compound, case, theory, remark, thermodynamic charge-state transition energy (+2/+1) measured from the valence band top of amorphous ZrO2 [eV]
oxygen vacancy near the a-ZrO2/a-Al2O3 interface, "depth in a-Al2O3 = 0.1 Å, relative to interface 1", hybrid DFT (HSE06), one site in one model; the glass itself may hold the carrier; the defect moves or rebonds away from this site; a lower structure may be missing; this method missed its lab check, 4.51